Computed values

Q: What does DFT (PBEsol) give for Ag substituting for Cu in Ba2LaCu2TaO8 (space group P4/mmm) (1 in 4)?
A: The DOS within ~0.4 eV of E_F is 0.137 states/eV per atom.

Q: What does DFT (PBE) give for the (110) surface of FeNi2Zn (space group Pmmm) (6.1 Å film) (remark: doubtful: it includes the strain energy of another functional's geometry)?
A: The E_surf is 2.0 J/m².

Task: estimate the DFT (PBE) result for ordered K0.5Na0.5Pd2O3 (space group R3m) (remark: doubtful: the gap is so narrow that the bands may be inverted).
Answer: reciprocal of the direction-averaged inverse hole effective mass 1.102 m_e

Task: estimate the DFT-LDA result for Fe6Sn2GeSi3 (space group P-6m2) (remark: doubtful: it includes the strain energy of another functional's geometry).
Answer: ΔH_f -0.2 eV per atom

Task: estimate the DFT-LDA result for an atomically thin sheet of WS2 (space group P63/mmc) (3 layers).
Answer: cleavage energy E_cl 0.3 J/m²

Q: What does HSE06 hybrid DFT give for an atomically thin sheet of AgInI4 (space group P2/m) (1 layer)?
A: The E_vac − E_VBM is 6.3 eV.

Q: What does r2SCAN meta-GGA give for FeCo3 (space group Pm-3m)?
A: The mean atomic volume is 11 Å³/atom.

Q: What does PBE+D3(BJ) give for an atomically thin sheet of ordered InSe0.5S0.5 (space group P-3m1) (1 layer) (remark: doubtful)?
A: The E_vac − E_VBM is 6.3 eV.

Task: estimate the DFT-LDA result for the (11-20) surface of w-BN (space group P63mc) (3.8 Å film).
Answer: CBM depth below vacuum 4.4 eV
Experimentally, BN (cubic, F-43m) has an electron affinity of -0.3 eV.

Q: What does DFT (PBEsol) give for the neutral H_i defect in ordered Cd0.5Hg0.5Te (space group P3m1) (36-atom cell)?
A: The largest atomic shift in the host crystal is 0.613 angstrom.

Task: estimate the DFT (PBEsol) result for tetragonal IrV.
Answer: calculated E_gap 0.0 eV

Q: What does r2SCAN meta-GGA give for TiV3Al2C2 (11-20) (space group P3m1) (7.3 Å film)?
A: The electron work function is 3.6 eV.

Task: estimate the r2SCAN meta-GGA result for Cs5Sr2Sb3 (100) (space group I4/mmm) (5.9 Å film) (remark: doubtful: it includes the strain energy of another functional's geometry).
Answer: E_surf 0.2 J/m²

Task: estimate the DFT (PBE) result for Ba3Sr (space group P63/mmc).
Answer: DOS within ~0.4 eV of E_F 1.290 states/eV per atom

Q: What does PW91 give for InBNP (11-20) (space group P3m1) (6.8 Å film) (remark: doubtful: it includes the strain energy of another functional's geometry)?
A: The E_surf is 0.7 J/m².

Q: What does DFT (PBE) give for a (111) film of LuH2 (about 14 Å thick, with Br for the outermost H)?
A: The DOS within ~0.2 eV of E_F is 0.149 states/eV per atom.

Q: What does WC give for CoNiB2 (010) (space group Amm2) (8.8 Å film)?
A: The electron work function is 5.0 eV.

Q: What does DFT (PBE) give for a neutral Cd-on-As antisite in Pt5CdAs (space group P4/mmm) (28-atom cell) (remark: doubtful)?
A: The DOS within ~0.4 eV of E_F is 0.605 states/eV per atom.

Q: What does rev-vdW-DF2 give for the neutral Hf_Ba defect in cubic perovskite BaHfS3 (40-atom cell, from the pure elements) (remark: doubtful: it includes the strain energy of another functional's geometry)?
A: The ΔE_f is 7.3 eV.

Q: What does RPBE give for the neutral V_Hf defect (next to 5 C and 1 N) in TiHf2C2N (space group I4mm) (30-atom cell, from the pure elements) (remark: doubtful: it includes the strain energy of another functional's geometry)?
A: The ΔE_f is 6.9 eV.

Task: estimate the DFT (PBEsol) result for a (001)-oriented slab of HfTa2Ge2Si4 (about 13 Å thick (on the ordered crystal's own axes), with Ga for the outermost Si).
Answer: DOS within ~0.2 eV of E_F 0.442 states/eV per atom

Task: estimate the PW91 result for BaAu2PbO4 (010) (space group C2/m) (5.7 Å film).
Answer: DOS within ~0.2 eV of E_F 0.614 states/eV per atom

Q: What does r2SCAN meta-GGA give for Au (space group Fm-3m)?
A: The DOS within ~0.4 eV of E_F is 0.304 states/eV per atom.

Task: estimate the DFT (PBEsol) result for the (010) surface of NaLiH4N2 (space group Fdd2) (6.3 Å film).
Answer: E_surf 0.2 J/m²

Q: What does DFT (PBEsol) give for ordered Mg0.5Zn2.5Al2N4 (space group C2) (remark: doubtful: the cell and its end members may not have kept one structure)?
A: The enthalpy of mixing ΔH_mix from the C2/c end members Mg3Al2N4 and Zn3Al2N4 is 16.43 meV/atom.

Task: estimate the DFT (PBEsol) result for MnFeNi (space group P3m1).
Answer: unit cell dimension a 2.428 angstrom, unit-cell edge length c 5.981 angstrom, ρ 9.215 g cm⁻³, average nearest-neighbor distance 2.368 angstrom and average distance from Ni to its 12 nearest neighbors 2.458 angstrom

Q: What does DFT-LDA give for the neutral V_In defect in ordered In0.25Ga0.75As (space group P-43m) (32-atom cell, from the pure elements) (remark: doubtful: it includes the strain energy of another functional's geometry)?
A: The ΔE_f is 3.5 eV.

Task: estimate the DFT (PBEsol) result for the (11-20) surface of Nb2CN (space group R-3m) (6.3 Å film).
Answer: average nearest-neighbor distance 2.089 angstrom, distance between the top and bottom atomic planes of the slab 4.739 angstrom and shortest nearest-neighbor distance 2.041 angstrom

Task: estimate the DFT (PBEsol) result for the (001) surface of CoAs2 (space group P21/c) (8.0 Å film).
Answer: calculated E_gap 0.0 eV
Experimentally, bulk CoAs2 (P21/c) has a band gap of 0.35 eV (thermal gap, approximate).

Task: estimate the DFT (PBEsol) result for the neutral Si_Co defect (site 2 of 2) in Co3NiSi8 (space group Cmmm) (24-atom cell).
Answer: avg. 1NN radial relaxation around the defect (+ outward, − inward) 0.127 angstrom and largest atomic shift in the host crystal 0.129 angstrom

Task: estimate the EAM (force field) result for W12TaMo (space group P-1).
Answer: mean atomic volume 16 Å³/atom

Q: What does DFT (PBE) give for fcc Ti (110) (11.5 Å film) (remark: doubtful: it includes the strain energy of another functional's geometry)?
A: The E_surf is 1.9 J/m².
As measured, Ti (phase not stated) has a mean surface energy of 1.69 J/m² (solid-vapor, at the melting point).